Computed values

Within DFT-PBEsol, strontium pyroantimonate (Sr₂Sb₂O₇) (Cmcm, no. 63) is found to have an energy of formation of -2.13 eV/atom.
Within r2SCAN+SOC, Bi₂Ga (I4/mmm, no. 139) (remark: doubtful: it includes the strain energy of another functional's geometry) is found to have an energy of formation of 0.20 eV/atom.
ordered Ga₁.₅Al₀.₅Se₀.₅Te₂.₅ (Cm, no. 8) was studied in r2SCAN+rVV10, where its energy of formation equals -0.46 eV/atom.
Within PET-MAD-S 1.6 (machine-learned potential), Li3AgHg2Si2Se8 (P1) is found to have an energy of formation of -0.72 eV/atom.
Within rVV10, Nb₁₀OSe₃ (Amm2, no. 38) is found to have an energy of formation of -0.52 eV/atom.
Within DFT (r2SCAN), AlCrMoV₃ (I4/mmm, no. 139) is found to have an energy of formation of -0.11 eV/atom.
Within DFT (r2SCAN), AlGe₃W₂ (Amm2, no. 38) is found to have an energy of formation of 0.03 eV/atom.
Within r2SCAN+rVV10, AgIn₄Zr₅ (P4/mmm, no. 123) is found to have an energy of formation of -0.38 eV/atom.